Calculations on Hf₆MnP₂ [No. 189] with r2SCAN yield a DOS near E_F (about ±0.4 eV) of 0.640 states/eV per atom, a spin polarisation of the electronic states near the Fermi level of 0.07 % and a largest on-site spin moment of 1.853 μ_B.
With r2SCAN, we obtain for the Pt_Mo defect in MAX-phase Mo₂GaC (1-in-16 replacement) a DOS near E_F (about ±0.4 eV) of 0.527 states/eV per atom.
Calculations on the neutral V_P defect in SrAuP [No. 119] (30-atom simulation cell) with r2SCAN yield a DOS near E_F (about ±0.4 eV) of 0.214 states/eV per atom.
Calculations on InGa3As4 [Pm-3m] with r2SCAN yield a DOS near E_F (about ±0.4 eV) of 0.474 states/eV per atom.
Calculations on a vanadium-for-molybdenum substitution (6-fold site) in T1-pentamolybdenum trisilicide (x_V = 10%) with PBEsol yield a DOS near E_F (about ±0.4 eV) of 0.613 states/eV per atom.
Calculations on the Sb_Ga defect in Ti₂GaC MAX phase (1-in-8 replacement) with r2SCAN+rVV10 yield a DOS near E_F (about ±0.4 eV) of 0.333 states/eV per atom.
With LDA, we obtain for Ba₂LuWO₆ [No. 225] a DOS near E_F (about ±0.4 eV) of 0.289 states/eV per atom.
With PBEsol, we obtain for TaRuNiPt [No. 47] a DOS near E_F (about ±0.4 eV) of 0.676 states/eV per atom.
Calculations on Au₆Cu₇ [No. 166] with r2SCAN yield a DOS near E_F (about ±0.4 eV) of 0.295 states/eV per atom.
Calculations on a neutral Mg-on-Al antisite in Mg2Ir5AlB2 [P4/mbm] (40-atom cell) with HSE06 yield a DOS near E_F (about ±0.4 eV) of 0.216 states/eV per atom.
Calculations on the Sn_Ga defect (6-fold site) in Y₃Cu₂Ga₉ [No. 12] (1-in-18 replacement) with HISS yield a DOS near E_F (about ±0.4 eV) of 0.256 states/eV per atom.
Calculations on the Ni_Cu defect in Ti₃Cu₂O [No. 213] (1-in-8 replacement) with r2SCAN+rVV10 yield a DOS near E_F (about ±0.4 eV) of 0.907 states/eV per atom.
With WC, we obtain for Au substituting for Pd (8-fold site) in BaPd3Ga4 [P4/mmm] (16.7% Au) a DOS near E_F (about ±0.4 eV) of 0.443 states/eV per atom.
With r2SCAN, we obtain for the neutral V_Co defect (next to 8 Co and 4 Cr) in CrCo₃ [No. 123] (32-atom simulation cell) a DOS near E_F (about ±0.4 eV) of 0.921 states/eV per atom, a spin polarisation of the electronic states near the Fermi level of -25.52 %, a total magnetic moment per cell of 40.28 μ_B and a largest on-site spin moment of 1.954 μ_B.
With PBEsol, we obtain for a neutral In vacancy in Hf4InGeN2 [P-6m2] (32-atom cell) a DOS near E_F (about ±0.4 eV) of 0.429 states/eV per atom.
With rMS-RPBEl, we obtain for LaScAl₄ [No. 216] a DOS near E_F (about ±0.4 eV) of 0.599 states/eV per atom.
With r2SCAN, we obtain for the Lu_Y defect in YFeC [No. 131] (1-in-8 replacement) a DOS near E_F (about ±0.4 eV) of 0.637 states/eV per atom, a spin polarisation of the electronic states near the Fermi level of -44.04 %, a total magnetic moment per cell of 12.88 μ_B and a largest on-site spin moment of 1.884 μ_B.
Calculations on V substituting for Cr in TaWCr2 [Fm-3m] (1 in 16) with OFR2 yield a DOS near E_F (about ±0.4 eV) of 0.653 states/eV per atom.
With HSE06, we obtain for Zr substituting for Ta in TaNb2Mo3 [Cmm2] (1 in 4) a DOS near E_F (about ±0.4 eV) of 0.657 states/eV per atom.
With LDA+U, we obtain for the F_O defect in anti-ThCr2Si2-type Gd₂BiO₂ (x_F = 25%) a DOS near E_F (about ±0.4 eV) of 0.191 states/eV per atom, a spin polarisation of the electronic states near the Fermi level of 4.24 %, a total magnetic moment per cell of 28.1 μ_B and a largest on-site spin moment of 6.872 μ_B.
Calculations on the Sb_Si defect (site 3 of 3) in Nb₂Si₃C₅ [No. 156] (x_Sb = 8.33%) with r2SCAN yield a DOS near E_F (about ±0.4 eV) of 0.324 states/eV per atom.
With r2SCAN+SOC, we obtain for Hf₆NiSi₂ [No. 189] a DOS near E_F (about ±0.4 eV) of 0.789 states/eV per atom.
With HSE06, we obtain for the Pt_Pd defect in Y₃IrPd₂Al₃ [No. 157] (1-in-6 replacement) a DOS near E_F (about ±0.4 eV) of 0.534 states/eV per atom.
With r2SCAN, we obtain for the neutral Oᵢ defect in Pt₅Ag₃ [No. 8] (32-atom simulation cell) a DOS near E_F (about ±0.4 eV) of 0.675 states/eV per atom.
Calculations on the neutral Zn_Ag defect in BaAgZn₂ [No. 160] (32-atom simulation cell) with GAM yield a DOS near E_F (about ±0.4 eV) of 0.613 states/eV per atom.
Calculations on the neutral Cᵢ defect in Zr₆CN₂ [No. 162] (27-atom simulation cell) with TM yield a DOS near E_F (about ±0.4 eV) of 0.635 states/eV per atom.
Calculations on the neutral V_Ag defect in TiAg₂Al₉ [No. 123] (48-atom simulation cell) with r2SCAN+D3(BJ) yield a DOS near E_F (about ±0.4 eV) of 0.387 states/eV per atom.
Calculations on Ag substituting for Cu (site 1 of 4) in Ni3Cu4 [R3m] (25% Ag) with PBEsol yield a DOS near E_F (about ±0.4 eV) of 0.949 states/eV per atom, a spin polarisation of the electronic states near the Fermi level of -26.37 %, a total magnetic moment per cell of 0.769 μ_B and a largest on-site spin moment of 0.492 μ_B.
With r2SCAN-L, we obtain for AuAg2Sn [P4/mmm] a DOS near E_F (about ±0.4 eV) of 0.309 states/eV per atom.
With PBEsol, we obtain for Sn substituting for Al (site 1 of 3) in RuCu4Al10 [I4/mmm] (1 in 20) a DOS near E_F (about ±0.4 eV) of 0.368 states/eV per atom.
With r2SCAN, we obtain for the neutral Tiᵢ defect in Ba₂TiNbO₆ [No. 123] (30-atom simulation cell) a DOS near E_F (about ±0.4 eV) of 0.293 states/eV per atom.
With PBEsol, we obtain for Nb₆PtAl [No. 200] a DOS near E_F (about ±0.4 eV) of 1.150 states/eV per atom.